Computed values

[PET-OMat-S+D3(BJ) (machine-learned potential)] Cd1 Mg2 S6 Zn3 (space group Cm, No. 8), neutral antisite Cd on the Mg sublattice (site 2 of 2), 24-atom supercell, referenced to the pure elements: defect formation enthalpy ΔHf = 1.73 eV
[r2SCAN+D3(BJ)-ATM] Mg3In2SnO8 (space group Cm), neutral Li interstitial, 28-atom cell, from the pure elements: defect formation enthalpy ΔHf = 0.02 eV
[PET-MAD-S 1.6 (machine-learned potential)] Ge3 Ir4 Si1 Y2 (space group P-4m2, No. 115), neutral Ir vacancy defect (site 1 of 3), 30-atom supercell, referenced to the pure elements: defect formation enthalpy ΔHf = 1.44 eV
[MACE-MPA-0 (machine-learned potential)] Y2AuZn5 (space group P21/m), neutral Zn vacancy (5-fold site), 32-atom cell, from the pure elements: defect formation enthalpy ΔHf = 1.05 eV
[LDA] Ga3 In1 La2 Ni4 (space group P-4m2, No. 115), neutral antisite Ga on the Ni sublattice (site 2 of 3), 30-atom supercell, referenced to the pure elements (remark: doubtful: it includes the strain energy of another functional's geometry): defect formation enthalpy ΔHf = -0.20 eV
[r2SCAN] Ru1 Y1 Zn2 (space group I4/mmm, No. 139), neutral Ru vacancy defect, 32-atom supercell, referenced to the pure elements: defect formation enthalpy ΔHf = 1.13 eV
[HSE06] Zr6PtGe2 (space group P31m), neutral Pt-on-Ge antisite, 27-atom cell, from the pure elements (remark: doubtful: it includes the strain energy of another functional's geometry): defect formation enthalpy ΔHf = 0.48 eV
[r2SCAN] As2 Ga3 P1 (space group P3m1, No. 156), neutral As vacancy defect (site 1 of 4), 36-atom supercell, referenced to the pure elements (remark: doubtful): defect formation enthalpy ΔHf = 3.67 eV
[r2SCAN] K3TeH (space group Pm-3m), neutral K vacancy, 40-atom cell, from the pure elements: defect formation enthalpy ΔHf = 2.71 eV
[HSE06] Ga2 Pt1 Zr1 (space group Pnma, No. 62), neutral Pt vacancy defect, 32-atom supercell, referenced to the pure elements (remark: doubtful: it includes the strain energy of another functional's geometry): defect formation enthalpy ΔHf = 3.03 eV
[PET-MAD-S 1.6 (machine-learned potential)] Hg1 Se1 Te3 Zn3 (space group Amm2, No. 38), neutral Zn vacancy defect (next to 1 Se and 3 Te), 32-atom supercell, referenced to the pure elements: defect formation enthalpy ΔHf = 1.87 eV
[r2SCAN+D3(BJ)] Cd2 Mg1 O8 Zn5 (space group Pm, No. 6), neutral antisite Cd on the Zn sublattice (site 5 of 5), 32-atom supercell, referenced to the pure elements (remark: doubtful: it includes the strain energy of another functional's geometry): defect formation enthalpy ΔHf = 0.94 eV
[SCAN+rVV10] Hf1 N8 Nb5 Ta2 (space group P1, No. 1), neutral N vacancy defect (site 2 of 8), 32-atom supercell, referenced to the pure elements (remark: doubtful: it includes the strain energy of another functional's geometry): defect formation enthalpy ΔHf = 3.23 eV
[MACE-MPA-0 (machine-learned potential)] Co1 In5 Sc1 (space group P4/mmm, No. 123), neutral In vacancy defect (11-fold site), 28-atom supercell, referenced to the pure elements: defect formation enthalpy ΔHf = 0.83 eV
[r2SCAN+SOC] WTiMo2Te8 (space group P-6m2), neutral W vacancy, 48-atom cell, from the pure elements (remark: doubtful: it includes the strain energy of another functional's geometry): defect formation enthalpy ΔHf = 2.34 eV
[r2SCAN] ordered Mg0.5Zn0.5Se (space group P3m1, No. 156), neutral Zn vacancy defect (site 3 of 3), 36-atom supercell, referenced to the pure elements: defect formation enthalpy ΔHf = 4.10 eV
[r2SCAN+D3(BJ)] willemite-type Zn2GeO4, neutral O vacancy defect (site 3 of 4), 42-atom supercell, referenced to the pure elements: defect formation enthalpy ΔHf = 4.11 eV
[LDA] As1 S1 (space group C2/m, No. 12), neutral S vacancy defect, As-rich limit, 36-atom supercell (remark: doubtful: it includes the strain energy of another functional's geometry): defect formation enthalpy ΔHf = 1.60 eV
[r2SCAN] Ag1 Al8 Cu1 W2 (space group P312, No. 149), neutral W vacancy defect (next to 3 Ag and 9 Al), 36-atom supercell, referenced to the pure elements: defect formation enthalpy ΔHf = 0.22 eV
[PBEsol] Hg1 S3 Te3 Zn5 (space group P3m1, No. 156), neutral antisite Zn on the Te sublattice (site 2 of 3), 36-atom supercell, referenced to the pure elements: defect formation enthalpy ΔHf = 3.17 eV
[r2SCAN+D3(BJ)] Al1 Au2 Sc1 (space group Fm-3m, No. 225), neutral Al vacancy defect, 32-atom supercell, referenced to the pure elements (remark: doubtful): defect formation enthalpy ΔHf = 1.91 eV
[r2SCAN+rVV10] Al5 N6 Sc1 (space group P3m1, No. 156), neutral Al vacancy defect (site 4 of 5), 48-atom supercell, referenced to the pure elements: defect formation enthalpy ΔHf = 9.19 eV
[rev-vdW-DF2] Cd6 Se1 Te5 (space group P1, No. 1), neutral interstitial O, 24-atom supercell, referenced to the pure elements (remark: doubtful: it includes the strain energy of another functional's geometry): defect formation enthalpy ΔHf = -0.33 eV
[PBEsol] Ru1 Zn2 Zr3 (space group P-3m1, No. 164), neutral antisite Zn on the Ru sublattice, 36-atom supercell, referenced to the pure elements: defect formation enthalpy ΔHf = 0.25 eV